Computed values

| Compound | Symmetry | Case | Functional | Computed ε(lowest unoccupied) − ε(highest occupied) [eV] |
|---|---|---|---|---|
| orthorhombic Cu2HgSiSe2Te2 | Fmm2 | In(Hg), 1/4 substitution | HSE06 | 0.000 |
| LiSeAsS | Cm | Si substituting for As, 25% Si | TM | 0.000 |
| trigonal TiIrP | P31m | Te(P) (9-fold site), 1/9 substitution | SCAN | 0.000 |
| trigonal Cd3Hg3S4Te2 | P3m1 | I(Te) (site 1 of 2), 1/6 substitution | HSE06 | 0.000 |